Calculated properties

| crystal | symmetry | method | result |
|---|---|---|---|
| ZnPt2 | P2/m | r²SCAN | elastic modulus c11 342 GPa; elastic modulus c12 162 GPa; elastic modulus c13 161 GPa; elastic modulus c22 356 GPa; elastic modulus c23 157 GPa; elastic modulus c33 342 GPa |
| SnPt9Hf2 | P4/mmm | r²SCAN | elastic modulus c11 336 GPa; elastic modulus c12 190 GPa; elastic modulus c13 188 GPa; elastic modulus c33 325 GPa; elastic modulus c44 105 GPa; elastic modulus c66 118 GPa |
| TaTi5C3 | C2/m | r²SCAN | elastic modulus c11 396 GPa; elastic modulus c12 95.4 GPa; elastic modulus c13 152 GPa; elastic modulus c22 387 GPa; elastic modulus c23 98.4 GPa; elastic modulus c33 394 GPa |
| V2ZrBa3O9 | C2 | r2SCAN+U | elastic modulus c11 276 GPa; elastic modulus c12 64.0 GPa; elastic modulus c13 61.2 GPa; elastic modulus c22 250 GPa; elastic modulus c23 55.0 GPa; elastic modulus c33 271 GPa |
| TlLuGeS3 | P21/m | r2SCAN+rVV10 | elastic modulus c46 8.0 GPa |
| Ag2Ca2Ge | C2/c | r²SCAN | elastic modulus c46 7.5 GPa |
| PtNiTaTi | P4mm | r²SCAN | elastic modulus c11 263 GPa; elastic modulus c12 182 GPa; elastic modulus c13 163 GPa; elastic modulus c33 302 GPa; elastic modulus c44 107 GPa; elastic modulus c66 116 GPa |
| TiCuNaS3 | Pnma | r²SCAN | elastic modulus c44 35.8 GPa; elastic modulus c55 7.2 GPa; elastic modulus c66 19.4 GPa |
| α-lead dioxide | Pbcn | r²SCAN | elastic modulus c44 34.2 GPa; elastic modulus c55 53.8 GPa; elastic modulus c66 69.1 GPa |
| ScCo3P2 | C2/m | r²SCAN | elastic modulus c44 135 GPa; elastic modulus c55 117 GPa; elastic modulus c66 132 GPa; elastic modulus c15 12.7 GPa; elastic modulus c25 -7.2 GPa; elastic modulus c35 -12.5 GPa |
| SnSc4AsTe2 | P2/m | r²SCAN | elastic modulus c11 128 GPa; elastic modulus c12 39.0 GPa; elastic modulus c13 46.7 GPa; elastic modulus c22 125 GPa; elastic modulus c23 47.2 GPa; elastic modulus c33 114 GPa |
| HgRb2F5 | C2/c | r²SCAN | elastic modulus c11 39.3 GPa; elastic modulus c12 20.1 GPa; elastic modulus c13 23.8 GPa; elastic modulus c22 42.3 GPa; elastic modulus c23 30.9 GPa; elastic modulus c33 46.6 GPa |
| melilite-type MgBa2Ge2O7 | - | r²SCAN | elastic modulus c11 130 GPa; elastic modulus c12 59.8 GPa; elastic modulus c13 56.1 GPa; elastic modulus c33 124 GPa; elastic modulus c44 35.4 GPa; elastic modulus c66 43.2 GPa |
| V3Fe3NaO12 | P1 | r2SCAN+U | elastic modulus c44 32.8 GPa; elastic modulus c55 33.8 GPa; elastic modulus c66 39.1 GPa; elastic modulus c14 -4.9 GPa; elastic modulus c15 -5.2 GPa; elastic modulus c16 2.3 GPa |
| Pd4La3Ca3 | Amm2 | r²SCAN | elastic modulus c44 11.7 GPa; elastic modulus c55 20.1 GPa; elastic modulus c66 19.6 GPa |
| Na2S4O6·2H2O | C2 | r²SCAN | elastic modulus c44 9.0 GPa; elastic modulus c55 13.6 GPa; elastic modulus c66 7.7 GPa; elastic modulus c15 -11.9 GPa; elastic modulus c25 -1.1 GPa; elastic modulus c35 -7.5 GPa |
| Ba2SrWO6 | C2/m | r²SCAN | elastic modulus c46 -8.3 GPa |
| PdNi2F8 | C2/m | r2SCAN+U | elastic modulus c46 -4.6 GPa |
| RuBa2O2Se2 | C2/m | r²SCAN | elastic modulus c46 4.0 GPa |
| Na4CrO4 | P-1 | r2SCAN+U | elastic modulus c45 2.2 GPa; elastic modulus c46 -1.4 GPa; elastic modulus c56 1.1 GPa |
| PtIr3Ge4 | Pm | r²SCAN | elastic modulus c46 -2.5 GPa |
| ZnMnIn2F6 | Fm-3m | r2SCAN+U | elastic modulus c11 122 GPa; elastic modulus c12 58.0 GPa; elastic modulus c44 17.1 GPa |
| ordered Hf0.75Ti0.25O2 | P-1 | r²SCAN | elastic modulus c45 -11.2 GPa; elastic modulus c46 -0.5 GPa; elastic modulus c56 23.3 GPa |
| InCs6As3 | P21/m | r2SCAN+rVV10 | elastic modulus c46 -1.2 GPa |
| SnHf4C2P | P-6m2 | r²SCAN | elastic modulus c11 310 GPa; elastic modulus c12 80.4 GPa; elastic modulus c13 96.0 GPa; elastic modulus c33 324 GPa; elastic modulus c44 121 GPa |
| CdC2O4·3H2O | P-1 | r2SCAN+rVV10 | elastic modulus c45 -2.1 GPa; elastic modulus c46 1.4 GPa; elastic modulus c56 -7.2 GPa |
| Pd5ScSe | P4/mmm | r²SCAN | elastic modulus c11 190 GPa; elastic modulus c12 122 GPa; elastic modulus c13 120 GPa; elastic modulus c33 178 GPa; elastic modulus c44 59.6 GPa; elastic modulus c66 65.1 GPa |
| FeNi9Si2 | P4/mmm | r²SCAN | elastic modulus c11 337 GPa; elastic modulus c12 171 GPa; elastic modulus c13 178 GPa; elastic modulus c33 331 GPa; elastic modulus c44 146 GPa; elastic modulus c66 144 GPa |
| C16H18CuO10 | P-1 | r2SCAN+rVV10 | elastic modulus c45 6.9 GPa; elastic modulus c46 -6.7 GPa; elastic modulus c56 -2.3 GPa |
| SrCo2FeP3O12 | Imma | r2SCAN+U | elastic modulus c44 48.0 GPa; elastic modulus c55 62.6 GPa; elastic modulus c66 52.6 GPa |
| huntite-type erbium aluminum borate | - | r²SCAN | elastic modulus c11 426 GPa; elastic modulus c12 213 GPa; elastic modulus c13 98.6 GPa; elastic modulus c33 282 GPa; elastic modulus c44 75.8 GPa; elastic modulus c14 25.8 GPa |
| CoIr3 | Pmmm | r²SCAN | elastic modulus c11 644 GPa; elastic modulus c12 203 GPa; elastic modulus c13 135 GPa; elastic modulus c22 501 GPa; elastic modulus c23 227 GPa; elastic modulus c33 611 GPa |